DFT results

Formula & Theory & Remark & Result \\
\hline
Pt$_3$Si(10$\bar{1}$) [C2/m] on Mg$_2$NF(101) [I4$_1$/amd] & r2SCAN+rVV10 & this method failed a lab check: work of separation & interfacial work of separation 1.54 J m-2 \\
LiF(100) [Fm$\bar{3}$m] on AgCl(100) [Fm$\bar{3}$m] & r2SCAN+rVV10 & - & interfacial work of separation 0.33 J m-2; minimum atom–atom distance between film and substrate 2.84 Å; interface dipole potential step ΔV -0.83 eV \\
Ti$_3$Al(10$\bar{1}$0) [P6$_3$/mmc] on As$_2$SO$_6$(001) [P2$_1$2$_1$2] & r2SCAN+rVV10 & this method failed a lab check: work of separation & interfacial work of separation 3.07 J m-2 \\
P3121 Te(10-10) on P63/mmc AgAlO2(10-10) & r2SCAN+rVV10 & - & interfacial work of separation 0.36 J m-2; minimum atom–atom distance between film and substrate 2.82 Å; interface dipole potential step ΔV -0.23 eV \\
Cmcm TiSi2(010) on Fm-3m Mg2Sn(111) & r2SCAN+rVV10 & this method failed a lab check: work of separation & interfacial work of separation 1.34 J m-2 \\
Zr$_2$N$_2$S(0001) [P6$_3$/mmc] on GeSb$_2$Te$_4$(0001) [R$\bar{3}$m] & r2SCAN+rVV10 & - & interfacial work of separation 0.35 J m-2; minimum atom–atom distance between film and substrate 3.11 Å; interface dipole potential step ΔV 0.25 eV \\
I4/mmm SrO2(001) on P4mm PbTiO3(100) & r2SCAN+rVV10 & - & interfacial work of separation 0.73 J m-2; minimum atom–atom distance between film and substrate 2.01 Å; interface dipole potential step ΔV -0.60 eV \\
R-3 MgPSe3(0001) on R-3m YOF(0001) & r2SCAN+rVV10 & - & interfacial work of separation 0.35 J m-2; minimum atom–atom distance between film and substrate 3.28 Å; interface dipole potential step ΔV -0.31 eV \\
CuPd(110) on Ti-ended PbTiO3(100) (tetragonal perovskite structure) & r2SCAN+rVV10 & this method failed a lab check: a work of adhesion's change between two substrates & interfacial work of separation 1.45 J m-2; work of adhesion (capped at twice the metal surface energy) 1.45 J m-2; wetting angle θ 105 degrees \\
Pmc21 ScAlN2(010) [wurtzite (10-10)] on R-3m RbTbS2(10-11) & r2SCAN+rVV10 & - & interfacial work of separation 0.78 J m-2; minimum atom–atom distance between film and substrate 2.71 Å; interface dipole potential step ΔV 1.25 eV \\
Rh(001) on WO3(−101) (monoclinic tungsten trioxide structure) & r2SCAN+rVV10 & this method failed a lab check: a work of adhesion's change between two substrates & interfacial work of separation 0.91 J m-2; work of adhesion (capped at twice the metal surface energy) 0.91 J m-2; wetting angle θ 135 degrees \\
Ti$_5$Te$_4$(110) [I4/m] on BN(110) [F$\bar{4}$3m] & r2SCAN+rVV10 & this method failed a lab check: work of separation & interfacial work of separation 0.68 J m-2 \\